Calculated properties

Cs2CdPbO4 (P-1) by DFT (PBEsol) (remark: doubtful) -> directionally averaged hole effective mass (harmonic mean) 1.992 m₀
TiZrTaSe6 (P3m1), +3% biaxial strain in the (0001) plane by rVV10 -> computed energy band gap 0.0 eV
Mg5PdIn2 (I4/mmm), +1% biaxial strain in the (001) plane, other dimensions held by optB88-vdW -> computed energy band gap 0.0 eV
TiW2O8 (P-3m1) by r²SCAN+rVV10 -> effective mass of electrons 0.88 m₀
UCr4C4 (I4/m) by DFT (PBEsol) -> elastic stiffness coefficient c33 381.5 GPa, elastic stiffness coefficient c44 150.2 GPa, Poisson's ratio νH in the Hill approximation 0.272, aggregate compressional wave velocity VP 6.913 km/s, shear sound speed (polycrystalline) 3.868 km/s, Debye temperature from elastic constants 591.0 K
CoPtCu5 (Cm) by DFT (PBEsol) -> magnetic moment per atom 0.2 Bohr magnetons per atom
gamma-Cu3Sn (Fm-3m), at 12 GPa by TM -> computed energy band gap 0.0 eV [measured: Cu3Sn (phase not stated) at ambient pressure: band gap = 0 eV (a metal, no gap)]
C3H9ClSi (P2_1/m), +3.6% shear strain between [001] and [010] by DFT-LDA -> computed direct gap Eg,dir 5.488 eV